First-principles data

According to optB86b-vdW on r2SCAN geometries, a cadmium substitutional on aluminum in Ti2AlC (space group P6_3/mmc) (remark: not checked against measurements) has a solution energy (against bulk Cd and bulk Al) of 0.88 eV.

According to PBEsol on r2SCAN geometries, interstitial indium in V2AlC (space group P6_3/mmc) (remark: not checked against measurements; it pushes an atom of Al off its site) has a solution energy (against bulk In) of 4.31 eV.

According to DFT-r2SCAN, the V_Ti–Br complex in Ti2N (space group P4_2/mnm) (Br coordinated by 4 N and 5 Ti, vacancy formation energy included, Br from HBr releasing H2, removed Ti referenced to elemental Ti) (remark: not checked against measurements) has a solution energy (without zero-point energy) of 4.72 eV and a solution energy (with zero-point energy) of 4.73 eV.

According to r2SCAN+rVV10 on r2SCAN geometries, an Rh atom inserted into amorphous GeSe2 (charge -1, Fermi level at the gap centre, ⟨lowest-energy site⟩ averaged over the simulation cells) (remark: not checked against measurements; a learned potential made the glass; the guest binds to a flaw of the glass in some cells) has a solution energy (against bulk Rh) of -0.62 eV and a solution energy (against a free Rh atom) of -6.41 eV.

According to PBEsol on r2SCAN geometries, Mn on Nb's site in Nb2N (space group P-31m) (rich limits set by the pure elements or spontaneous vacancies, ignoring other compounds) (remark: not checked against measurements) has a solution energy (Nb-rich, Mn from bulk Mn) of 1.80 eV and a solution energy (N-rich, Mn from bulk Mn) of 0.19 eV.

According to RPBE on r2SCAN geometries, Y on Si's site in Ti5Si3 (space group P63/mcm) (remark: not checked against measurements) has a solution energy (against bulk Y and bulk Si) of 5.24 eV.

According to r2SCAN+rVV10 on rescaled r2SCAN geometries, the V_Ru–N complex in RuO2 (space group P4_2/mnm) (N with 1 NN O, one host atom moved: O_O → O_Ru, incl. E_f of the vacancy, N relative to N2(g), removed Ru relative to pure Ru) (remark: not checked against measurements; run without spin, though r2SCAN would give the crystal moments) has a solution energy (without zero-point energy) of 4.98 eV and a solution energy (with zero-point energy from r2SCAN) of 5.04 eV.

According to r2SCAN+rVV10, one Ne atom in amorphous phase of GeS2 (deepest energy well in a single cell, centered 3.22 Å from the closest atom of the undisturbed matrix, with a closest contact of 3.23 Å between Ne and S) (remark: not checked against measurements; a learned potential made the glass; a lower site may be missing) has a solution energy (from the free gas, negative if bound) of -0.13 eV and a zero-point correction to the solution energy of 0.01 eV.

At the RPBE on r2SCAN geometries level, a manganese substitutional on niobium in Nb4N3 (space group I4/mmm) (lowest of the nonequivalent sites, elemental-reference or zero-vacancy-energy bounds for the rich limits, equilibrium with other compounds disregarded) (remark: not checked against measurements) shows a solution energy (Nb-rich, Mn from bulk Mn) of 1.43 eV and a solution energy (N-rich, Mn from bulk Mn) of 0.06 eV.

At the DFT-r2SCAN level, a titanium substitutional on zirconium in ZrC (space group Fm-3m) (rich limits from the elemental reference phases or the onset of spontaneous vacancy formation, neglecting secondary compound phases) (remark: not checked against measurements) shows a solution energy (Zr-rich, Ti from bulk Ti) of -0.36 eV and a solution energy (C-rich, Ti from bulk Ti) of -1.51 eV.

According to PBEsol on rescaled r2SCAN geometries, the V_Al–Cl complex in NbAl3 (space group I4/mmm) (most favorable of the nonequivalent Al sites, Cl surrounded by 4 Nb and 8 Al, counting the cost of creating the vacancy, Cl supplied by HCl with H2 evolution, Al chemical potential from its elemental phase) (remark: not checked against measurements) has a solution energy (without zero-point energy) of 3.58 eV and a solution energy (with zero-point energy from r2SCAN) of 3.56 eV.

At the DFT-r2SCAN level, interstitial Cd in MoP (space group P-6m2) (remark: not checked against measurements; it pushes an atom of P off its site) shows a solution energy (against bulk Cd) of 8.10 eV.

At the DFT-r2SCAN level, a tantalum substitutional on silicon in Ni3Si (space group Pm-3m) (rich limits from the elemental reference phases or the onset of spontaneous vacancy formation, neglecting secondary compound phases) (remark: not checked against measurements) shows a solution energy (Ni-rich, Ta from bulk Ta) of -1.01 eV and a solution energy (Si-rich, Ta from bulk Ta) of 0.73 eV.

According to DFT-r2SCAN, interstitial O in ZrSi2 (space group Cmcm) (most stable site, O next to 1 Si and 1 Zr, O taken from O2 gas) (remark: not checked against measurements) has a solution energy (without zero-point energy) of -1.46 eV and a solution energy (with zero-point energy) of -1.42 eV.

At the rev-vdW-DF2 on r2SCAN+rVV10 geometries level, one Ne atom in amorphous phase of Ta2O5 (deepest energy well in a single cell, centered 2.38 Å from the closest atom of the undisturbed matrix, with a closest contact of 2.49 Å between Ne and O) (remark: not checked against measurements; a learned potential made the glass) shows a solution energy (from the free gas, negative if bound) of 0.15 eV.

According to RPBE on r2SCAN geometries, a silver substitutional on ruthenium in RuTi (space group Pm-3m) (remark: not checked against measurements) has a solution energy (against bulk Ag and bulk Ru) of 2.43 eV.

According to PBEsol on r2SCAN geometries, Ca on Si's site in Pd2Si (space group P-62m) (the lowest of the inequivalent sites) (remark: not checked against measurements) has a solution energy (against bulk Ca and bulk Si) of 1.35 eV.

According to PBEsol on r2SCAN geometries, interstitial Ge in HfC (space group Fm-3m) (remark: not checked against measurements; it pushes an atom of C off its site) has a solution energy (against bulk Ge) of 6.35 eV.

At the DFT-r2SCAN level, the V_Ir–S complex in IrSi (space group Pnma) (S coordinated by 4 Si and 1 Ir, vacancy formation energy included, S from H2S releasing H2, removed Ir referenced to elemental Ir) (remark: not checked against measurements) shows a solution energy (without zero-point energy) of 2.67 eV and a solution energy (with zero-point energy) of 2.59 eV.

At the optB86b-vdW on r2SCAN geometries level, Cd on N's site in WN (space group Pm-3m) (remark: not checked against measurements) shows a solution energy (against bulk Cd and N2) of 5.59 eV.

At the HSE06 on r2SCAN geometries level, an Rh atom inserted into amorphous LaAlO3 (charge state 0, averaged over the lowest-energy site in each cell) (remark: not checked against measurements; a learned potential made the glass) shows a solution energy (against a free Rh atom) of -2.09 eV.

According to RPBE on rescaled r2SCAN geometries, the V_B–Cl complex in NbB2 (space group P6/mmm) (Cl neighboring 1 B, incl. B vacancy formation, μ_Cl from Cl2(g), μ_B from pure B) (remark: not checked against measurements; the real crystal is probably full of vacancies, unlike this ideal one) has a solution energy (without zero-point energy) of 8.24 eV and a solution energy (with zero-point energy from r2SCAN) of 8.28 eV.

At the PBEsol on rescaled RPBE geometries level, He trapped at a vacancy in Co (space group Fm-3m) (ferromagnetic, He next to 12 Co, including the vacancy's formation, He taken from He gas) (remark: not checked against measurements) shows a solution energy (without zero-point energy) of 4.03 eV and a solution energy (with zero-point energy from RPBE) of 4.10 eV.

At the optB86b-vdW on r2SCAN geometries level, a rhenium substitutional on rhodium in RhSi (space group Pnma) (remark: not checked against measurements) shows a solution energy (against bulk Re and bulk Rh) of 1.59 eV.

At the optB86b-vdW on r2SCAN geometries level, a rhodium substitutional on tantalum in Ta2AlC (space group P6_3/mmc) (remark: not checked against measurements) shows a solution energy (against bulk Rh and bulk Ta) of 1.57 eV.

According to DFT-r2SCAN, Fe on Al's site in AuAl2 (space group Fm-3m) (rich limits set by the pure elements or spontaneous vacancies, ignoring other compounds) (remark: not checked against measurements) has a solution energy (Au-rich, Fe from bulk Fe) of 0.86 eV and a solution energy (Al-rich, Fe from bulk Fe) of 1.59 eV.

At the PBEsol on r2SCAN geometries level, an La atom inserted into amorphous HfSiO4 (charge +1, Fermi level at the gap centre, ⟨lowest-energy site⟩ averaged over the simulation cells) (remark: not checked against measurements; a learned potential made the glass; charge or spin leaves the guest in some cells) shows a solution energy (against bulk La) of -2.93 eV and a solution energy (against a free La atom) of -7.68 eV.

At the PBEsol on r2SCAN geometries level, an Ti atom inserted into amorphous Al2O3 (charge +4, Fermi level at the gap centre, ⟨lowest-energy site⟩ averaged over the simulation cells) (remark: not checked against measurements; a learned potential made the glass) shows a solution energy (against bulk Ti) of -0.81 eV and a solution energy (against a free Ti atom) of -6.64 eV.

At the RPBE on r2SCAN geometries level, interstitial indium in MoSi2 (space group I4/mmm) (remark: not checked against measurements; may not be converged with the cell's size; a lower, disordered structure isn't counted; it pushes an atom of Si off its site) shows a solution energy (against bulk In) of 7.18 eV.

At the HSE06 on r2SCAN geometries level, an additional Co atom in organosilicate glass (SiCOH) containing one CH3 group for every three Si (charge state 0, averaged over the lowest-energy site in each cell) (remark: not checked against measurements; the glass is a bond-switching model) shows a solution energy (against a free Co atom) of -0.56 eV.

At the RPBE on r2SCAN geometries level, interstitial platinum in Ta2N (space group P-31m) (remark: not checked against measurements) shows a solution energy (against bulk Pt) of 5.42 eV.

According to RPBE on r2SCAN geometries, a substitutional cadmium dopant in Zr (space group P6_3/mmc) (remark: not checked against measurements) has a solution energy (against bulk Cd) of -0.07 eV.